Computed values

Pt2Ta3N (P4132, No. 213); DFT-r2SCAN; colour CIELAB (L*): 77; colour CIELAB (a*): 3; colour CIELAB (b*): 0.00; colour CIELAB (C*): 3
SrLaAgTe3 (Cmcm); r2SCAN+rVV10 shifted to the HSE06 gap; refractive index at 589 nm (along a): 3.22; refractive index at 589 nm (along b): 3.30; refractive index at 589 nm (along c): 3.18
Ga3La2Si (P-6m2, No. 187); DFT-r2SCAN; permittivity at 633 nm (ε1): 4.0; permittivity at 633 nm (ε2): 19
CuNaRbBr4 (P-1, No. 2); r2SCAN+U+rVV10; mean spins with what they induce (Cu): 1 μB
Bi3Ag4GeTe8 (R-3m, No. 166); r2SCAN+rVV10; formation energy: -0.14 eV per atom
ZnY2Ge3 (Pnma, No. 62); DFT-r2SCAN; formation energy: -0.73 eV per atom
Ni2NbTi2 (P4/mbm, No. 127); DFT-r2SCAN; electrons per atom (filled shells, Ti 3d): 2.9; band centre from the Fermi level (filled shells, Ti 3d): -2.02 eV; electrons per atom (filled shells, Nb 4d): 4.4; band centre from the Fermi level (filled shells, Nb 4d): -1.87 eV; electrons per atom (filled shells, Ni 3d): 8.8; band centre from the Fermi level (filled shells, Ni 3d): -2.51 eV
C10H13N3O (P-1, No. 2); r2SCAN+rVV10 shifted to the HSE06 gap; refractive index at long wavelengths: 1.71; electronic permittivity: 2.92; refractive index at 589 nm: 1.74; birefringence at long wavelengths: 0.329; birefringence at 589 nm: 0.373; Abbe number: 27
Ce2SrK3S6 (C2/m, No. 12); r2SCAN+rVV10; formation energy: -2.07 eV per atom
TaYBa2S6 (Fm-3m, No. 225); r2SCAN+rVV10; mean Bader charge (Ba): 1.58 e; mean Bader charge (Y): 1.99 e; mean Bader charge (Ta): 2.31 e; mean Bader charge (S): -1.24 e
Ni5Ca (P6/mmm, No. 191); DFT-r2SCAN; states at the Fermi level: 0.87 per eV per atom
Ni2CoMn (I4/mmm, No. 139); DFT-r2SCAN; site moments (Mn): 3.48 μB; site moments (Co): 2.05 μB; site moments (Ni): 0.76 μB
Sn3Ir2Y3 (Cmcm, No. 63); DFT-r2SCAN; mean Bader basin volume (Y): 16.3 Å³; mean Bader basin volume (Ir): 28.5 Å³; mean Bader basin volume (Sn): 26.2 Å³
Pd3Cu2Au8 (P2/m); DFT-HSE06; theoretical band gap: 0.00 eV
Zr5Al2Te2 (Cmce); DFT-r2SCAN; nearest neighbours (Al–Al): 2.63 Å; nearest neighbours (Zr–Al): 2.85 Å; nearest neighbours (Zr–Te): 2.96 Å
plutonium sesquicarbide (Pu2C3) (I-43d, No. 220); DFT-r2SCAN; shear modulus: 79.5 GPa; Young's modulus: 194 GPa; Poisson ratio: 0.22; density: 12.2 g/cm³; hydrostatic bulk modulus: 115 GPa; universal anisotropy index: 0.01 [lab value: density 12.7 g/cm³ (theoretical density)]
In2Zn3F8 (C2/m, No. 12); r2SCAN+rVV10; elastic constant (C11): 19.1 GPa; elastic constant (C12): 13.1 GPa; elastic constant (C13): 17.3 GPa; elastic constant (C22): 66.6 GPa; elastic constant (C23): 23.4 GPa; elastic constant (C33): 55.0 GPa
Al6Pd5Ni (Immm, No. 71); DFT-r2SCAN (remark: metallic, and in good metals electrons carry most of the heat); bulk over shear modulus: 2.71; longitudinal sound speed: 5.82 km/s; transverse sound speed: 2.89 km/s; mean sound speed: 3.25 km/s; Debye temperature: 403 K; minimum lattice thermal conductivity: 1.1 W/(m K)
Pt8Si2B (C2/m, No. 12); DFT-r2SCAN; interband ε2 (0.5 eV): 119; interband ε2 (0.75 eV): 52; interband ε2 (1 eV): 26; interband ε2 (1.25 eV): 19; interband ε2 (1.5 eV): 16; interband ε2 (2 eV): 22
barium monotelluride (BaTe) (P63/mmc, No. 194); r2SCAN+rVV10; distance to the next valence band: 0.00 eV
(C3H6O)(Br2) (C2/c, No. 15); r2SCAN+rVV10 shifted to the HSE06 gap; refractive index at 589 nm (at 27° from a): 1.56; refractive index at 589 nm (along b): 1.94; refractive index at 589 nm (at 38° from c): 2.12
MgCuNaS2 (P2/c, No. 13); DFT-r2SCAN; electron density of states mass: 0.83 m_e; effective density of conduction states at 300 K: 1.9e+19 per cm³; distance to the next conduction band: 0.14 eV; hole mass: 1.5 m_e; hole density of states mass: 2.0 m_e; effective density of valence states at 300 K: 7e+19 per cm³
MnLiH3 (Pmmn, No. 59); DFT-r2SCAN; electrons per atom (filled shells, Mn 3d): 5.8; band centre from the Fermi level (filled shells, Mn 3d): -3.19 eV; electrons per atom (filled shells, H 1s): 1.3; band centre from the Fermi level (filled shells, H 1s): -6.26 eV
Cu3SrGe (P4/nmm, No. 129); DFT-r2SCAN; states at the Fermi level: 0.49 per eV per atom